Calculated properties

CaGaSi (I-4m2) was studied in the learned potential PET-MAD, at its own relaxed structure and not DFT's, where its volume per atom (ML potential) equals 20.96 Å^3/atom, its MLIP formation energy equals -0.510 eV atom⁻¹ and its energy above competing phases from a machine-learned potential equals 35 meV/atom.
Within the learned potential PET-MAD, at its own relaxed structure and not DFT's, Ir4Ge9Te3 (R3) is found to have a volume per atom (ML potential) of 22.28 Å^3/atom, a MLIP formation energy of -0.181 eV atom⁻¹ and an energy above competing phases from a machine-learned potential of 110 meV/atom.